First-principles data

We ran GGA-PBEsol on the (0 1 0) surface plane of HT-PtTiGe (7.7 Å film) and found that its density of states within about 0.2 eV of the Fermi level is 0.839 states/eV per atom.
When 2H-SnS2 [P-3m1] is calculated with TASK (remark: doubtful), the hole mass (harmonic mean over directions) is 0.725 m_e.
When a neutral Rh monovacancy (site 1 of 3) in rhombohedral Rh$_9$La$_2$Sr [R$\bar{3}$m] (36-atom cell) is calculated with r²SCAN, the density of states within about 0.4 eV of the Fermi level is 0.975 states/eV per atom.
We ran MACE-MPA-0 (machine-learned potential) on monoclinic Sn$_4$Si$_3$Ge$_5$ [Cm] and found that its shear modulus (Hill average) is 27.60 GPa, its Young's modulus (Hill average) is 71.66 GPa, its Poisson's ratio (Hill average) is 0.298 and its Vickers hardness (empirical estimate) is 4.167 GPa.
When Ga-site Hg (site 1 of 2) in tetragonal ordered Ga$_{0.5}$Al$_{0.5}$Sb [P$\bar{4}$m2] (1 in 6) is calculated with GGA-PBEsol, the theoretical widest gap near the Fermi level is 0.392 eV and the theoretical gap between filled and empty levels is 0.000 eV.
When Sc2Ta3C4 [C2/m] is calculated with HSE (remark: doubtful: it includes the strain energy of another functional's geometry), the energy of formation is -0.84 eV per atom.
We ran r²SCAN on Hg-site Ag in orthorhombic ordered Hg$_{0.25}$Zn$_{0.75}$Te [Pmn2$_1$] (1 in 4) and found that its theoretical widest gap near the Fermi level is 1.175 eV and its theoretical gap between filled and empty levels is 0.000 eV.
When the (11$\bar{2}$0) surface plane of rhombohedral Co$_3$Rh$_2$Ru$_2$ [R3m] (6.5 Å film) is calculated with vdW-DF2, the density of states within about 0.2 eV of the Fermi level is 1.363 states/eV per atom, the spin polarisation near the Fermi level is -21.17 % and the largest spin moment on one atom is 1.853 μB.
We ran r2SCAN+D3(BJ) on the (100) surface of FrNa2AsS4 [I-42m] (14.4 Å film) and found that its ionization potential is 5.79 eV.
We ran GGA-PBEsol on the (101) surface of SnGeSe4 [P-42c] (15.1 Å film) and found that its theoretical band gap is 0.22 eV.
When Re substituting for Y in fergusonite YNbO4 [C2/c] (1 in 8) is calculated with BLYP (remark: doubtful: it includes the strain energy of another functional's geometry), the substitution energy is 10.11 eV.
We ran optB86b-vdW on the (1 0 0) surface plane of tetragonal AlPt$_2$CaSi [P4/nmm] (16.5 Å film) and found that its density of states within about 0.2 eV of the Fermi level is 0.519 states/eV per atom.
We ran HISS on Pd-site Co (next to 12 Pd) in cubic Pd$_7$Ca [Fm$\bar{3}$m] (1 in 28) and found that its density of states within about 0.4 eV of the Fermi level is 0.264 states/eV per atom and its largest spin moment on one atom is 2.681 μB.
When Ir-site Ni in cubic PdIrLa$_2$ [Fm$\bar{3}$m] (1 in 8) is calculated with r²SCAN, the density of states within about 0.4 eV of the Fermi level is 0.584 states/eV per atom.
We ran PET-MAD-S 1.6 (machine-learned potential) on a neutral Zr vacancy (site 2 of 4) in Zr2B [R3m] (24-atom cell, Zr-rich) and found that its defect formation energy is 4.03 eV.
We ran r2SCAN+SOC on Rh-site Ir in hexagonal In$_3$Rh$_2$Sc$_3$ [P$\bar{6}$2m] (1 in 6) and found that its substitution energy is 0.00 eV.
We ran HSE on trigonal In$_3$GdYb$_2$ [P$\bar{3}$m1] and found that its theoretical band gap is 0.00 eV.
We ran vdW-DF-cx on the (010) surface of TiAl5 [C2/m] (12.8 Å film) and found that its density of states within about 0.2 eV of the Fermi level is 0.578 states/eV per atom.
We ran r2SCAN+D3(BJ)-ATM on neutral Li in an interstitial position in hexagonal MoWV$_2$S$_8$ [P$\bar{6}$m2] (36-atom cell) and found that its density of states within about 0.4 eV of the Fermi level is 0.219 states/eV per atom, its spin polarisation near the Fermi level is -55.49 %, its net spin moment of the cell is 4.762 μB and its largest spin moment on one atom is 0.885 μB.
We ran GGA-PBEsol on the (1 1 0) surface plane of tetragonal Pd$_2$La$_2$O$_5$ [P4$_2$/m] (9.4 Å film) and found that its surface energy is 1.17 J/m².
When the (0 0 1) surface plane of monoclinic GeTe$_2$ [C2/c] (14.4 Å film) is calculated with HSE, the theoretical band gap is 1.10 eV. In the lab, GeTe2 (phase not stated) shows an optical gap of 0.84 eV (film, annealed at 80 °C, partly crystallised, Tauc plot).
When CsCuCdS2 [Cmme] is calculated with LDA, the energy of formation is -0.79 eV per atom.
We ran LDA on the (1 1 0) surface plane of monoclinic wolframite NbScO$_4$ (7.3 Å film) and found that its electron affinity is 4.18 eV.
We ran LDA on the (1 0 0) surface plane of monoclinic AlLa$_2$Si [P2$_1$/m] (17.5 Å film) (remark: doubtful: it includes the strain energy of another functional's geometry) and found that its surface energy is 1.19 J/m².
We ran HSEsol+SOC on the (1 1 0) surface plane of tetragonal ordered Ge$_{0.25}$Si$_{0.75}$ [I$\bar{4}$2d] (3.9 Å film, hydrogen-capped) and found that its theoretical band gap is 2.81 eV.
When a neutral In monovacancy in tetragonal In$_2$ZnTi$_9$ [P4/mmm] (24-atom cell) is calculated with r²SCAN, the mean outward shift of the defect site's first shell of neighbours is -0.042 Å and the largest shift of a host atom is 0.069 Å.
When the (001) surface of CoAl12 [Im-3] (3.7 Å film) is calculated with optPBE-vdW, the work function is 4.12 eV.
When the (0 1 0) surface plane of monoclinic CoCeC$_2$ [Cc] (7.8 Å film) is calculated with HSE, the work function is 2.90 eV.
When monoclinic Mg$_7$YC$_8$N$_{16}$ [C2/m] (close pair) is calculated with SevenNet-0 (machine-learned potential), the interaction energy of the pair (negative for attraction) is 0.374 eV.
When a nanosheet of orthorhombic ordered GeS$_{0.25}$Se$_{0.75}$ [Cmc2$_1$] (2 layers) is calculated with HSE (remark: doubtful), the ionization potential is 5.00 eV.
We ran GGA-PBEsol on the (10$\bar{1}$1) surface plane of trigonal U$_2$PN$_2$ [P$\bar{3}$m1] (5.8 Å film) (remark: doubtful: the average over energy may be far from the value at the Fermi level itself, and can even change the other way) and found that its density of states within about 0.2 eV of the Fermi level is 1.700 states/eV per atom.
We ran r²SCAN on W-site Ta (site 2 of 2) in orthorhombic ordered W$_{0.75}$Mo$_{0.25}$O$_3$ [Pmm2] (1 in 6) and found that its theoretical widest gap near the Fermi level is 1.003 eV and its theoretical gap between filled and empty levels is 0.000 eV.